Relaxed structures from a DFT study of SiMe4 adsorbed on bare In0.5Ga0.5As(110)

They can include metastable forms and reference structures, such as a clean host or a free molecule. Learned potentials proposed many of the starting structures, and made any amorphous part.

A slab (As30C4Ga15H12In15Si), relaxed in r2SCAN+rVV10 with the first 24 atoms held:
77
Lattice="10.1604 0 0 -0.0606 14.3474 0 0 0 30" pbc="T T F"
As 9.29 2.441 5
As 2.495 7.223 5.001
As 5.863 12.005 5.002
As 2.868 0.101 5.187
As 6.235 4.884 5.186
As 9.6 9.665 5.185
In 0.324 0.246 5.726
In 3.692 5.027 5.726
In 7.057 9.808 5.729
Ga 7.025 2.679 5.833
Ga 0.23 7.46 5.834
Ga 3.598 12.243 5.835
As 5.894 1.146 7.337
In 0.028 3.471 7.277
As 9.26 5.927 7.338
In 3.393 8.253 7.279
As 2.467 10.711 7.339
In 6.761 13.036 7.279
Ga 3.418 1.101 7.382
Ga 6.785 5.884 7.382
Ga -0.008 10.668 7.379
As 2.648 3.445 7.492
As 6.013 8.226 7.495
As 9.381 13.01 7.493
As 5.93 4.764 9.435
As 9.29 9.554 9.434
As 2.5 14.336 9.443
In 6.848 2.305 9.488
As 9.473 2.273 9.532
Ga 3.447 4.687 9.484
In 0.051 7.097 9.482
As 2.676 7.051 9.533
Ga 6.807 9.474 9.483
As 6.041 11.838 9.532
In 3.416 11.878 9.485
Ga 0.014 14.255 9.491
As 2.542 3.521 11.475
As 5.899 8.298 11.469
As 9.268 13.093 11.487
As 6.075 1.023 11.639
Ga 0.077 3.466 11.581
As 9.439 5.809 11.626
Ga 3.435 8.237 11.587
As 2.631 10.577 11.622
Ga 6.803 13.025 11.582
In 3.449 1.063 11.704
In 6.811 5.844 11.692
In 0.007 10.634 11.692
Ga 0.334 7.386 13.136
Ga 3.679 12.158 13.128
Ga 7.132 2.595 13.168
In 3.671 5.042 13.242
In 7.037 9.807 13.234
In 0.286 0.239 13.292
As 9.492 2.619 13.761
As 2.678 7.388 13.784
As 6.023 12.143 13.757
As 6.14 4.662 13.969
As 9.504 9.438 13.972
As 2.715 14.21 13.974
H 8.629 13.321 15.039
H 6.338 0.649 15.114
H 9.798 0.117 15.885
H 7.198 2.023 15.872
C 9.02 13.646 16.012
C 6.625 1.111 16.065
H 9.554 12.803 16.454
H 5.704 1.404 16.575
H 6.13 12.281 16.811
Si 7.594 14.264 17.083
C 6.554 12.823 17.658
H 8.977 1.671 18.237
H 7.147 12.12 18.247
H 5.726 13.166 18.283
C 8.369 0.822 18.555
H 9.002 0.166 19.158
H 7.578 1.205 19.204

A slab (As30C4Ga15H12In15Si), relaxed in r2SCAN+rVV10 with the first 24 atoms held:
77
Lattice="10.1604 0 0 -0.0606 14.3474 0 0 0 30" pbc="T T F"
As 9.29 2.441 5
As 2.495 7.223 5.001
As 5.863 12.005 5.002
As 2.868 0.101 5.187
As 6.235 4.884 5.186
As 9.6 9.665 5.185
In 0.324 0.246 5.726
In 3.692 5.027 5.726
In 7.057 9.808 5.729
Ga 7.025 2.679 5.833
Ga 0.23 7.46 5.834
Ga 3.598 12.243 5.835
As 5.894 1.146 7.337
In 0.028 3.471 7.277
As 9.26 5.927 7.338
In 3.393 8.253 7.279
As 2.467 10.711 7.339
In 6.761 13.036 7.279
Ga 3.418 1.101 7.382
Ga 6.785 5.884 7.382
Ga -0.008 10.668 7.379
As 2.648 3.445 7.492
As 6.013 8.226 7.495
As 9.381 13.01 7.493
As 5.927 4.769 9.439
As 9.295 9.549 9.435
As 2.498 14.331 9.435
In 6.845 2.312 9.482
As 9.47 2.272 9.531
Ga 3.442 4.689 9.489
In 0.057 7.091 9.485
As 2.681 7.055 9.536
Ga 6.81 9.469 9.488
As 6.046 11.835 9.535
In 3.421 11.874 9.485
Ga 0.014 14.255 9.484
As 2.54 3.528 11.481
As 5.904 8.301 11.48
As 9.271 13.085 11.477
As 6.064 1.014 11.624
Ga 0.076 3.462 11.579
As 9.442 5.805 11.633
Ga 3.439 8.236 11.595
As 2.648 10.583 11.629
Ga 6.806 13.021 11.589
In 3.439 1.07 11.686
In 6.816 5.845 11.696
In 0.022 10.629 11.691
Ga 7.108 2.603 13.125
Ga 0.344 7.383 13.141
Ga 3.705 12.164 13.133
In 0.306 0.255 13.244
In 7.041 9.822 13.241
In 3.642 4.996 13.317
As 9.45 2.595 13.762
As 2.685 7.383 13.782
As 6.047 12.167 13.784
As 6.148 4.655 13.962
As 9.511 9.437 13.968
As 2.717 14.218 13.964
H 1.808 3.715 14.927
H 3.343 2.958 15.459
C 2.566 3.682 15.718
H 3.012 4.672 15.866
H 0.279 1.392 16.472
H 9.745 4.366 16.799
H 1.84 0.758 17.009
C 1.049 1.475 17.243
Si 1.71 3.219 17.341
C 0.317 4.434 17.608
H 0.685 5.462 17.641
H 0.598 1.18 18.194
H 3.812 2.663 18.54
H 9.954 4.24 18.548
C 2.976 3.345 18.711
H 3.383 4.356 18.787
H 2.536 3.092 19.678

A slab (As30C4Ga15H12In15Si), relaxed in r2SCAN+rVV10 with the first 24 atoms held:
77
Lattice="10.1604 0 0 -0.0606 14.3474 0 0 0 30" pbc="T T F"
As 9.29 2.441 5
As 2.495 7.223 5.001
As 5.863 12.005 5.002
As 2.868 0.101 5.187
As 6.235 4.884 5.186
As 9.6 9.665 5.185
In 0.324 0.246 5.726
In 3.692 5.027 5.726
In 7.057 9.808 5.729
Ga 7.025 2.679 5.833
Ga 0.23 7.46 5.834
Ga 3.598 12.243 5.835
As 5.894 1.146 7.337
In 0.028 3.471 7.277
As 9.26 5.927 7.338
In 3.393 8.253 7.279
As 2.467 10.711 7.339
In 6.761 13.036 7.279
Ga 3.418 1.101 7.382
Ga 6.785 5.884 7.382
Ga -0.008 10.668 7.379
As 2.648 3.445 7.492
As 6.013 8.226 7.495
As 9.381 13.01 7.493
As 5.927 4.766 9.437
As 9.291 9.548 9.432
As 2.5 14.334 9.438
In 6.852 2.309 9.483
As 9.476 2.271 9.534
Ga 3.442 4.687 9.486
In 0.054 7.091 9.483
As 2.679 7.054 9.535
Ga 6.807 9.474 9.485
As 6.044 11.839 9.536
In 3.419 11.877 9.485
Ga 0.015 14.253 9.489
As 2.537 3.519 11.478
As 5.904 8.307 11.479
As 9.272 13.093 11.48
As 6.077 1.024 11.631
Ga 0.071 3.449 11.595
As 9.44 5.795 11.626
Ga 3.439 8.241 11.589
As 2.641 10.583 11.63
Ga 6.808 13.027 11.588
In 3.45 1.063 11.694
In 6.814 5.85 11.691
In 0.016 10.636 11.68
Ga 7.137 2.604 13.138
Ga 0.341 7.374 13.125
Ga 3.69 12.17 13.134
In 3.673 5.04 13.239
In 7.034 9.827 13.246
In 0.267 0.218 13.314
As 9.477 2.603 13.785
As 2.679 7.385 13.784
As 6.033 12.169 13.777
As 6.143 4.656 13.967
As 9.51 9.426 13.951
As 2.717 14.223 13.957
H 9.65 12.457 14.951
H 8.395 13.662 15.378
C 9.325 13.188 15.701
H -0.059 13.945 15.86
H 7.96 10.261 16.515
H 6.783 11.515 16.929
H 0.802 10.704 16.957
C 7.72 11.046 17.237
Si 9.107 12.291 17.354
C 0.562 11.434 17.735
H 1.388 12.148 17.789
H 7.554 10.564 18.205
H 7.778 14.1 18.418
H 0.519 10.903 18.688
C 8.707 13.575 18.653
H 9.501 14.322 18.733
H 8.586 13.115 19.637

A slab (As30C4Ga15H12In15Si), relaxed in r2SCAN+rVV10 with the first 24 atoms held:
77
Lattice="10.1604 0 0 -0.0606 14.3474 0 0 0 30" pbc="T T F"
As 9.29 2.441 5
As 2.495 7.223 5.001
As 5.863 12.005 5.002
As 2.868 0.101 5.187
As 6.235 4.884 5.186
As 9.6 9.665 5.185
In 0.324 0.246 5.726
In 3.692 5.027 5.726
In 7.057 9.808 5.729
Ga 7.025 2.679 5.833
Ga 0.23 7.46 5.834
Ga 3.598 12.243 5.835
As 5.894 1.146 7.337
In 0.028 3.471 7.277
As 9.26 5.927 7.338
In 3.393 8.253 7.279
As 2.467 10.711 7.339
In 6.761 13.036 7.279
Ga 3.418 1.101 7.382
Ga 6.785 5.884 7.382
Ga -0.008 10.668 7.379
As 2.648 3.445 7.492
As 6.013 8.226 7.495
As 9.381 13.01 7.493
As 5.928 4.768 9.438
As 9.291 9.549 9.433
As 2.5 14.335 9.439
In 6.851 2.31 9.483
As 9.475 2.273 9.534
Ga 3.442 4.687 9.486
In 0.053 7.093 9.483
As 2.679 7.053 9.535
Ga 6.808 9.472 9.485
As 6.042 11.836 9.532
In 3.417 11.877 9.484
Ga 0.015 14.254 9.489
As 2.537 3.519 11.478
As 5.906 8.306 11.481
As 9.273 13.092 11.479
As 6.076 1.024 11.631
Ga 0.071 3.454 11.593
As 9.44 5.801 11.627
Ga 3.44 8.239 11.589
As 2.636 10.58 11.625
Ga 6.809 13.028 11.578
In 3.45 1.064 11.695
In 6.814 5.849 11.693
In 0.011 10.634 11.685
Ga 7.138 2.602 13.14
Ga 0.338 7.38 13.131
Ga 3.681 12.17 13.125
In 3.673 5.04 13.24
In 7.039 9.826 13.248
In 0.272 0.215 13.314
As 9.479 2.602 13.78
As 2.68 7.385 13.784
As 6.022 12.166 13.762
As 6.143 4.654 13.968
As 9.511 9.433 13.963
As 2.72 14.223 13.961
H 8.511 13.364 14.973
H 10.01 12.468 15.373
C 9.313 13.24 15.709
H 9.845 14.186 15.861
H 6.856 11.147 16.576
H 8.393 10.346 16.924
H 6.504 14.155 17.033
C 7.701 11.118 17.267
Si 8.537 12.785 17.375
H 7.822 0.753 17.835
C 7.292 14.115 17.79
H 7.322 10.815 18.247
H 0.489 11.971 18.393
C 9.907 12.731 18.646
H 0.264 13.69 18.719
H 6.815 13.931 18.755
H 9.514 12.49 19.637
